Calculated properties

We ran a collision-limit estimate on ωB97M-V//PBE0-D3(BJ) with Lindemann falloff on the gas-phase reaction Zr(CH3O)(MeCp)2(CH3) → Zr(CH3O)(MeCp)(CH3) + MeCp (remark: not checked against measurements) and found that its upper bound on the rate constant as log10(k/s⁻¹), 300 °C, 100 Pa N2 is -13.2.
When the gas-phase reaction Ni(CH2CHCH2)Cp → Ni(CH2CHCH2) + Cp is calculated with a collision-limit estimate on ωB97M(2)//PBE0-D3(BJ) with Lindemann falloff (remark: not checked against measurements; far from the other functionals), the upper bound on the rate constant as log10(k/s⁻¹), 300 °C, 100 Pa N2 is -23.7.
When the gas-phase reaction CH3NCHC(CH2)OH → CH2NCHC(CH2)OH + H is calculated with a collision-limit estimate on r2SCAN-D4//PBE0-D3(BJ) with Lindemann falloff (remark: not checked against measurements), the upper bound on the rate constant as log10(k/s⁻¹), 300 °C, 100 Pa N2 is -12.8.
When the gas-phase reaction CH2ICHO → CH2CHO + I is calculated with a collision-limit estimate on PBE0-D3(BJ) with Lindemann falloff (remark: not checked against measurements), the upper bound on the rate constant as log10(k/s⁻¹), 300 °C, 100 Pa N2 is -3.3.
We ran transition-state theory on PBE0-D3(BJ) with Lindemann falloff on the gas-phase reaction AlH2(EtCp) → AlH + cyclo[C(CH2CH3)CHCH2CHCH] (remark: the same calculation in ωB97M-V missed its lab check on main-group rates; the saddle lies below the separated products; a bond opens before this saddle, over an unknown barrier) and found that its upper bound on the rate constant as log10(k/s⁻¹), 300 °C, 100 Pa N2 is -4.6.
We ran a collision-limit estimate on PBE0-D3(BJ) with Lindemann falloff on the gas-phase reaction Al(CH3CH(CH2)CH3)2(dmap) → Al(CH3NCH2CH(CH3)O)(CH3CH(CH2)CH3)2 + CH3 (dmap: 1-dimethylamino-2-propoxide) (remark: not checked against measurements) and found that its upper bound on the rate constant as log10(k/s⁻¹), 300 °C, 100 Pa N2 is -8.0.
We ran transition-state theory on ωB97M-V//PBE0-D3(BJ) with Lindemann falloff on the gas-phase reaction Al(CH3)ClF → AlF + CH3Cl (remark: this method missed its lab check on main-group rates; the program warned about an electronic state; a bond opens before this saddle, over an unknown barrier) and found that its upper bound on the rate constant as log10(k/s⁻¹), 300 °C, 100 Pa N2 is -26.2.
We ran a collision-limit estimate on ωB97M(2)//PBE0-D3(BJ) with Lindemann falloff on the gas-phase reaction HiPr-amd → CH3CH(CH3)NHC(CH3)N + CH3CHCH3 (HiPr-amd: N,N'-diisopropylacetamidine) (remark: not checked against measurements) and found that its upper bound on the rate constant as log10(k/s⁻¹), 300 °C, 100 Pa N2 is -9.4.
We ran a collision-limit estimate on PBE0-D3(BJ) with Lindemann falloff on the gas-phase reaction Al(N(CH3)2)3 → Al(N(CH3)2)2 + N(CH3)2 (remark: not checked against measurements) and found that its upper bound on the rate constant as log10(k/s⁻¹), 300 °C, 100 Pa N2 is -12.6.
We ran a collision-limit estimate on PBE0-D3(BJ) with Lindemann falloff on the gas-phase reaction TaH3Cp2 → TaHCp2 + H2 (remark: not checked against measurements; the products need a change of spin) and found that its upper bound on the rate constant as log10(k/s⁻¹), 300 °C, 100 Pa N2 is 5.7.
We ran a collision-limit estimate on r2SCAN-D4//PBE0-D3(BJ) with Lindemann falloff on the gas-phase reaction CH3NHCH2CH2N(CH3)CH3 → CH3N(CH2)CH3 + CH3NHCH2 (remark: not checked against measurements) and found that its upper bound on the rate constant as log10(k/s⁻¹), 300 °C, 100 Pa N2 is -3.5.
We ran a collision-limit estimate on r2SCAN-D4//PBE0-D3(BJ) with Lindemann falloff on the gas-phase reaction IrO3 → IrO2 + O (remark: not checked against measurements) and found that its upper bound on the rate constant as log10(k/s⁻¹), 300 °C, 100 Pa N2 is -30.0.
When the gas-phase reaction HfBr3 → HfBr2 + Br is calculated with a collision-limit estimate on ωB97M-V//PBE0-D3(BJ) with Lindemann falloff (remark: not checked against measurements; spin-contaminated), the upper bound on the rate constant as log10(k/s⁻¹), 300 °C, 100 Pa N2 is -23.4.
We ran a collision-limit estimate on ωB97M(2)//PBE0-D3(BJ) with Lindemann falloff on the gas-phase reaction cyclo[CH(SiCl3)CHCHCHCH] → cyclo[C(SiCl3)CHCHCHCH] + H (remark: not checked against measurements) and found that its upper bound on the rate constant as log10(k/s⁻¹), 300 °C, 100 Pa N2 is -14.5.
We ran a collision-limit estimate on ωB97M(2)//PBE0-D3(BJ) with Lindemann falloff on the gas-phase reaction BH2Br → BH2 + Br (remark: not checked against measurements) and found that its upper bound on the rate constant as log10(k/s⁻¹), 300 °C, 100 Pa N2 is -28.6.
We ran a collision-limit estimate on r2SCAN-D4//PBE0-D3(BJ) with Lindemann falloff on the gas-phase reaction SiBr(CH3)3 → Si(CH3)3 + Br (remark: not checked against measurements) and found that its upper bound on the rate constant as log10(k/s⁻¹), 300 °C, 100 Pa N2 is -20.4.